| Crystal | Symmetry | Case | Method | Remark | Result |
|---|---|---|---|---|---|
| α-cristobalite SiO2(101) with 4.9 single silanols per nm² | - | reaction O-SiH(NMe2)2* + O → O-Si(NMe2)2* + OH (hydrogen abstraction by a radical; following O-H* + SiH(NMe2)3 → O-SiH(NMe2)2* + HNMe2; the grafted Si is bonded to one O of the surface), 1.63 nm² cell | rev-vdW-DF2//r2SCAN+rVV10 | not checked against measurements; other bonds change too | energy of the separated products relative to the separated reactants -0.76 eV |
| trigonal NbLiO$_{3}$ | - | Zn$_{\mathrm{Nb}}$ defect | DFT-HSE06 | - | shortest Zn–O bond length, q = -3 2.01 Å; Δr(Zn) from the lattice site, q = -3 0.00 Å |
| rhombohedral GeTe | - | Ru$_{\mathrm{Ge}}$ defect | r2SCAN+rVV10 | the spin is unsure | number of unpaired electrons in the 0 charge state 0.0; number of unpaired electrons in the -3 charge state 1; number of unpaired electrons in the -4 charge state 0.0; Ru local moment for q = -3 (PAW sphere) 0.39 Bohr magnetons |
| a-InGaZnO (In:Ga:Zn = 3:1:1) | - | Zn atom (bonded to 4 O; 2.91 Å from the defect) at interstitial H (charge +1; as a hydroxyl; nearest metals In at 2.6 Å, Zn at 2.7 Å, In at 2.7 Å, Ga at 2.7 Å and In at 2.8 Å) | DFT-r2SCAN | not checked against measurements; a learned potential made the glass; without the cell's charged background, about 0.2 eV higher per unit of positive charge; with the core hole its sign may differ | initial-state ΔBE(Zn 1s) vs. the Zn mean in the defect-free film 0.20 eV; initial-state zinc 1s core-electron binding energy minus that of the same atom without the defect 0.03 eV |
| second intermediate in the aqueous cleavage of the Si-N bond of Si(NHSiH3)2F-NHSiH3 (a cluster model of silicon nitride) by water (helped by F⁻) | - | 3 further explicit waters, etchant at 1 mol/L, associative path; at this point: adduct | ωB97M-V/SMD//B3LYP-D4 | - | Wiberg bond index (WBI) for the Si-N bond to the departing group 0.36; charge of the central Si in Knizia's intrinsic atomic orbital scheme 1.79 e; IAO partial charge of the leaving nitrogen atom -0.95 e; Si-O WBO (newly formed bond) 0.71 |
| the gas-phase reaction Ti(OtBu)4 + HF → TiF(OtBu)3 + tBuOH | - | - | transition-state theory on ωB97M-V//PBE0-D3(BJ) | not checked against measurements; the reactants first form a complex; the barrier from the reactants' complex may be much higher | log10 of the pseudo-first-order rate constant in s⁻¹ at 100 Pa of co-reactant and 200 °C 4.1; log10 of the pseudo-first-order rate constant in s⁻¹ at 100 Pa of co-reactant and 300 °C 3.7; log10 of the pseudo-first-order rate constant in s⁻¹ at 100 Pa of co-reactant and 400 °C 3.4 |
| gaseous Nb(NtBu)(NEt2) | - | name: (tert-butylimido)(diethylamido)niobium | ωB97M-V//ωB97X-D3(BJ) | a ground state's spin is unsure | energy change on relaxation and rearrangement of the cation after vertical ionization -0.85 eV |
| the aqueous cleavage of the Ge-Si bond of GeH2(SiH3)-SiH3 (a cluster model of SiGe) by OH⁻ with N(CH3)4⁺ | - | 3 further explicit waters, etchant at 1 mol/L, its parts already together, direct path with no adduct | ωB97M-V/SMD//B3LYP-D4 | this method missed its lab check | Gibbs energy change ΔG for forming the prereaction complex from the separated reactants at 25 °C 24.7 kJ mol⁻¹; ΔG of the intermediate vs. separated reactants (bond broken, new group bound to the center, 25 °C) 100.5 kJ mol⁻¹; Gibbs free energy of the second transition state (H transfer) relative to the separated reactants at 25 °C 115.1 kJ mol⁻¹; ΔG of the product complex vs. separated reactants (25 °C) 16.1 kJ mol⁻¹ |
| the reaction Al(CH3)F2* → AlF2* + CH3* on Al/Ni-terminated NiAl(110) | - | - | RPBE//rev-vdW-DF2 | - | intrinsic activation energy of the surface step, from the adsorbed reactant 0.91 eV; apparent activation energy relative to the gas-phase reactant -0.08 eV |
| Σ3 (110) twist grain boundary in rock-salt MgO | - | - | DFT-PBEsol | not checked against measurements; the cut leaves faces that lie above the crystal's plain ones | work of separation into two free surfaces 2.49 J m⁻² |
| InAs | F$\bar{4}$3m | 1/6[11$\bar{2}$](111) slip, in the glide set, beside an intrinsic fault, as in twinning | DFT-r2SCAN | - | Burgers vector magnitude of the slip 2.494 Å |
| Al | Fm-3m | free-standing 1.15 nm thick (111) film, 5 atomic layers, with 7.3 Cl atoms/nm² adsorbed in an ordered layer on the top face | PBEsol on rescaled r2SCAN geometries | not checked against measurements; the adsorbed atoms are so close that they probably repel and overlap | E$_{ads}$ per Cl atom (vs. ½ Cl$_{2}$, negative = exothermic, ZPE excluded) -1.61 eV |
| the gas-phase reaction P(nPr)3 → PH(nPr)2 + propene | - | - | ωB97M-V//PBE0-D3(BJ) | not checked against measurements | enthalpy of activation at 298 K (one step) 306.2 kJ mol⁻¹; Δ‡G (one step, 298 K, 1 bar) 304 kJ mol⁻¹; Δ‡G (one step, 500 K, 1 bar) 302 kJ mol⁻¹; Δ‡G (one step, 700 K, 1 bar) 299 kJ mol⁻¹ |
| ordered In$_{0.75}$Al$_{0.25}$As | P$\bar{4}$3m | Ge$_{\mathrm{Al}}$ defect, an ordered alloy | DD-RSH-CAM + a hydrogenic model with r2SCAN's band mass | spin-orbit coupling matters here, and is left out; this method missed its lab check | (+/0) charge transition level above the VBM 1.15 eV; (+/0) charge transition level below the CBM 0.00 eV |
| AlH$_{2}$I adsorbed on the Al/Ir-terminated IrAl(110) surface | - | - | optB88-vdW//rev-vdW-DF2 | the same calculation in rev-vdW-DF2 missed its lab check on binding energies; a bond is so stretched that an adsorbate may be little more than its pieces | Gibbs adsorption energy within the harmonic approximation at 200 °C and 10 Pa -2.17 eV; Gibbs adsorption energy within the harmonic approximation at 300 °C and 10 Pa -1.91 eV; Gibbs adsorption energy within the harmonic approximation at 400 °C and 10 Pa -1.66 eV |
| a stack of Al2O3 on GaN(0001) | - | interface 2, the N face, (000-1), of GaN against Al2O3 | DFT-r2SCAN | one small model of the interface; the same calculation in HSE06 missed its lab check | valence band edge of GaN relative to that of amorphous Al$_{2}$O$_{3}$ 1.17 eV; E$_{CBM}$(a-Al$_{2}$O$_{3}$) − E$_{CBM}$(GaN) 0.84 eV |
| 4H-SiC | P63mc | Y on C's site, 4H polytype, quasi-cubic (k) C site, charge +2, 1 unpaired electron, Y relaxed off the site, no free-carrier scattering, 1e20 defects/cm³ | HSE06 (partly with r2SCAN force constants) + T-matrix and Boltzmann transport | the same calculation in r2SCAN missed its lab check on dopants that give free carriers; the defect's scattering is probably a little low; leaves out scattering by the defect's spin or reorientation; from a small supercell, whose images affect the defect strongly | average rate of phonon scattering by defects at 2 THz from bond-stiffness changes alone 0.58 ns⁻¹; average rate of phonon scattering by defects at 3 THz from bond-stiffness changes alone 3.6 ns⁻¹; average rate of phonon scattering by defects at 4 THz from bond-stiffness changes alone 20 ns⁻¹; average rate of phonon scattering by defects at 6 THz from bond-stiffness changes alone 200 ns⁻¹; average rate of phonon scattering by defects at 8 THz from bond-stiffness changes alone 220 ns⁻¹; average rate of phonon scattering by defects at 12 THz from bond-stiffness changes alone 240 ns⁻¹ |
| h-BN | P63/mmc | Ta on B's site | DFT-HSE06 | - | free-to-bound emission linewidth at 300 K (hole capture in charge state 0) 0.58 eV |
| Y-doped tetragonal (P42/nmc) ZrO$_{2}$ with Y on 6.25% of cation sites and compensating vacancies on 1.56% of O sites | - | clamped to the polar phase's (001) plane at -3% biaxial strain, in its own lowest orientation, one quasi-random Zr30Y2O63 cell | r2SCAN+rVV10 | - | density ρ 6.174 g/cm3; effective polar phonon wavenumber 256 cm^-1 |
| ZnGaInO$_{4}$ | P2/m | Si$_{\mathrm{Ga}}$-V$_{\mathrm{Ga}}$, Ga and Zn ordered in rows, charge -1, spin 1/2, about C1 symmetry, nucleus: O with 3 In at 2.09 to 2.11 Å, 3.17 Å from the atom with the most spin | DFT-HSE06 | this charge is never the stable one | ¹⁷O isotropic hyperfine coupling constant -5.01 MHz; A$_{dip}$(¹⁷O) (A∥ = A$_{iso}$ + 2A_dip) -4.14 MHz; eQV_zz/h at the ¹⁷O nucleus 3.19 MHz; electric field gradient asymmetry parameter 0.06; spin-up minus spin-down electron count in the atom's Voronoi cell 0.022 electrons; N$_{s}$↑ − N$_{s}$↓ in the atom's PAW sphere 0.001 electrons |
| amorphous Si$_{3}$N$_{4}$ with 4.3×10¹⁴ cm⁻² NH$_{2}$ and 4.3×10¹⁴ cm⁻² NH | - | (cyclopentadienyl)tris(dimethylamido)hafnium adsorbed on a full inhibitor layer of butylamine (bound by BuNH2 → C4H11N*; 1.7 per nm²), 1.16 nm² cell | transition-state theory on r2SCAN+rVV10 | not checked against measurements; one patch of a glass that a learned potential made; the slab has a lower form; with estimated vibrations | Arrhenius E$_{a}$ for molecular desorption at 250 °C 0.95 eV; log10 A (s⁻¹), molecular desorption, 250 °C 19.1; log10 of the rate constant for non-dissociative desorption in s⁻¹ at 150 °C 7.8; log10 of the rate constant for non-dissociative desorption in s⁻¹ at 250 °C 9.9; log10 of the rate constant for non-dissociative desorption in s⁻¹ at 350 °C 11.4 |
| gas-phase dissociative ionization e⁻ + Re(O)Me → ReO⁺ + CH3 + 2 e⁻ | - | - | r2SCAN-D4//ωB97X-D3(BJ) | not checked against measurements; a ground state's spin is unsure | thermochemical threshold at 0 K 11.68 eV |
| reaction ScOBr(g) → ScBr(g) + O(g) | - | - | B2GP-PLYP-D3(BJ)//ωB97X-D3(BJ) | not checked against measurements; a ground state's spin is unsure | bond dissociation energy at 0 K 7.25 eV |
| a-InGaZnO (In:Ga:Zn = 1:3:2) | - | Ga atom (bonded to 5 O; to 4 O without the defect; 3.24 Å from the defect) at an O vacancy holding one H (charge +1; as H on metal; the missing O was bonded to 1 In and 2 Ga; nearest metals Ga at 1.8 Å, In at 2.1 Å, Ga at 2.8 Å, Ga at 3.2 Å and Ga at 3.2 Å) | LAK on r2SCAN geometries | such values missed their lab check; a learned potential made the glass | NQCC C_Q for Ga-71 -11.1 MHz |